Calculated properties

Q: What does rev-vdW-DF2 give for AlH adsorbed on Cu(111)?
A: The shortest adsorbate-to-substrate Al–Cu bond distance is 2.42 Å and the intramolecular Al–H bond length of the adsorbed species is 1.59 Å.